With SevenNet-0 (machine-learned potential), we obtain for ScCu2GaO4 (space group P312) a V/N of 12.3 A^3/atom.